Formula	Symmetry	Case	Theory	Remark	Surface formation energy [J m-2]
Ti7F27 (1 0 -1)	P1, triclinic	-	r2SCAN+U+rVV10	may be polar	0.19
brownmillerite-type Sr2MnAlO5 (1 1 0)	-	-	DFT (r2SCAN)	may be polar	1.35
NaZr2N3 (1 0 -1)	C2/m, monoclinic	-	DFT (r2SCAN)	-	1.08
SrLaMgHfO5F	P21	(10-1) surface	DFT (r2SCAN)	-	1.24
ordered Ba0.5Sr0.5Te (1 1 3)	P4/mmm, tetragonal	-	r2SCAN+rVV10	-	0.56
Ti3Zn2N2 (01-11)	P-3m1, trigonal	-	DFT (r2SCAN)	-	1.41
Hf6AgHg (1 0 0)	Pm-3, cubic	-	r2SCAN+rVV10	-	2.21
ZrGeSi (1 3 0)	Cmcm, orthorhombic	-	DFT (PBEsol)	-	1.62